Q: What does r2SCAN+rVV10 give for the reaction O-H* + Ru(EtCp)(NC4H4) → O-Ru(NC4H4)* + EtCpH (Ru(EtCp)(NC4H4) = (ethylcyclopentadienyl)(pyrrolyl)ruthenium) on non-crystalline Al2O3 with 7.2 surface OH groups per square nanometer (A = 1.11 nm² per cell) (remark: one patch of a glass that a learned potential made; the slab has a lower form)?
A: The product-state length of the newly formed Ru–O bond is 1.98 Å.

Q: What does r2SCAN+rVV10 give for the reaction O-H* + Ru(EtCp)(dmpd) → O-Ru(EtCp)* + Hdmpd (Ru(EtCp)(dmpd) = (2,4-dimethylpentadienyl)(ethylcyclopentadienyl)ruthenium) on methylated amorphous SiO2 as a model for SiOCH, with 2.8 Si–CH3 nm⁻² and 1.4 OH nm⁻² (A = 1.45 nm² per cell) (remark: one patch of a glass that a learned potential made; the slab may have a lower form)?
A: The product-state length of the newly formed Ru–O bond is 1.93 Å.

Q: What does r2SCAN+rVV10 give for the reaction O-H* + RuCpEt(CO)2 → O-RuEt(CO)2* + CpH (RuCpEt(CO)2 = dicarbonyl(cyclopentadienyl)(ethyl)ruthenium) on hydroxylated monoclinic ZrO2(-111), with 4.5 bridging OH per nm² (1.33 nm² cell)?
A: The product-state length of the newly formed Ru–O bond is 1.88 Å.

Q: What does r2SCAN+rVV10 give for the reaction Ru(tmm)(CO)3 → Ru(tmm)(CO)2* + CO (Ru(tmm)(CO)3 = tricarbonyl(trimethylenemethane)ruthenium) on non-crystalline Ta2O5 with 4.7 surface OH groups per square nanometer (A = 1.27 nm² per cell) (remark: one patch of a glass that a learned potential made; the slab has a lower form)?
A: The product-state length of the newly formed Ru–O bond is 2.22 Å.